DFT results

a (110)-oriented α-tantalum surface (7.0 Å film) was studied in DFT-PBE (remark: doubtful: it includes the strain energy of another functional's geometry), where its surface energy equals 2.35 J m⁻². When Ta (Im-3m) is measured, the mean surface energy is 2.5 J/m² (at the melting point). Within DFT-PBE, a (010)-oriented YIn2Cu3O6 surface (C2/m) (10.1 Å film) (remark: doubtful: it includes the strain energy of another functional's geometry) is found to have a surface energy of 0.76 J m⁻². Within PW91, the (001) surface of beta-SbO2 (C2/c) (11.8 Å film) (remark: doubtful: it includes the strain energy of another functional's geometry) is found to have a surface energy of 1.27 J m⁻². Within PET-OMat-S (machine-learned potential), a (010)-oriented MgIn2 surface (C2/m) (4.3 Å film) is found to have a surface energy of 0.52 J m⁻². a (11-20)-oriented PdNi2 surface (P-3m1) (6.6 Å film) was studied in PET-OMat-S (machine-learned potential), where its surface energy equals 1.85 J m⁻². a (101)-oriented L10 PdPt surface (P4/mmm) (4.6 Å film) was studied in DFT-PBE, where its surface energy equals 1.45 J m⁻². Within DFT-PBEsol, the (11-20) surface of Al2PAs (R3m) (5.9 Å film) is found to have a surface energy of 0.94 J m⁻². Within DFT-PBEsol, the (010) surface of HfMo (Cmmm) (14.7 Å film) (remark: doubtful: it includes the strain energy of another functional's geometry) is found to have a surface energy of 1.81 J m⁻². The (10-10) surface of VMoN2 (P-3m1) (9.6 Å film) was studied in PET-OMAD-S (machine-learned potential), where its surface energy equals 2.02 J m⁻². Within MACE-MPA-0 (machine-learned potential), the (110) surface of Ni2Cu3 (I4/mmm) (7.0 Å film) is found to have a surface energy of 1.77 J m⁻². Within DFT (LDA), the (110) surface of chalcopyrite CuInSe2 (I-42d) (6.1 Å film) (remark: doubtful: it includes the strain energy of another functional's geometry) is found to have a surface energy of 0.54 J m⁻². Within DFT-PBEsol, a (110)-oriented Fe3Sn surface (Fm-3m) (8.4 Å film) is found to have a surface energy of 1.71 J m⁻². Within DFT (LDA), a (10-10)-oriented ordered Sn0.5Si1.5Ge3Pb surface (P31m) (18.7 Å film) (remark: doubtful: it includes the strain energy of another functional's geometry) is found to have a surface energy of 0.78 J m⁻². The (10-11) surface of ZrCo6Ge6 (P6/mmm) (7.6 Å film) was studied in DFT-PBE, where its surface energy equals 1.47 J m⁻². a (111)-oriented L12 NbCo3 surface (Pm-3m) (12.4 Å film) was studied in SevenNet-l3i5 (machine-learned potential), where its surface energy equals 1.75 J m⁻². Within DFT-PBEsol, a (10-10)-oriented Sc2YN3 surface (P-3m1) (5.6 Å film) is found to have a surface energy of 3.14 J m⁻².